Formula & Space group & System & Functional & Result & experiment \\
\hline
KMgSb & P4/nmm & -1.5% biaxial strain in the (110) plane & GGA-PBEsol & calculated lowest direct band-gap energy E$_{dir}$ 1.317 eV & - \\
W4MoCAs4 & P3m1 & - & GGA-PBE & density of electronic states g(E) within roughly 0.2 eV on either side of the Fermi level 0.488 states/eV per atom & - \\
Ge3Sn & P-4m2 & -2.4% uniaxial strain along [110] & GGA-PBE & cell volume per atom 26.6 Å^3/atom & - \\
MgO & Fm-3m & -0.8% biaxial strain in the (111) plane & GGA-PBE & calculated band-gap energy 4.59 eV & unstrained MgO (Fm-3m): band gap 7.7 eV (direct, optical) \\